Computed values

titanium niobium antimonide Ti2NbSb (#123), (001) surface by r²SCAN → surface energy per unit area 1.28 J m-2